First-principles data

Formula & Symmetry & System & Theory & Result & experiment \\
\hline
Co$_4$NiPt & P$\bar{6}$, #174 & transition: Curie & PBE linear response & Weiss constant θ from linear-response J$_{ij}$ 1856 K; linear-response magnon bandwidth W 662 meV & - \\
aluminum oxyhydroxide & Cm, #8 & - & PBE0 & computed direct band gap 8.49 eV; theoretical density 3.46 g/cm³; formation energy ΔE$_{cp}$ relative to the most competing phases 32 meV/atom & AlO(OH) (α, Pnma): density 3.35 g/cm³ \\
Rb$_2$KNaS$_4$ & P$\bar{6}$m2, #187 & - & r2SCAN+rVV10 & computed direct band gap 1.62 eV & - \\
BaVO$_3$ & Pm$\bar{3}$m, #221 & - & r2SCAN+U+rVV10 & magnetic moment 0.20 Bohr magnetons per atom & - \\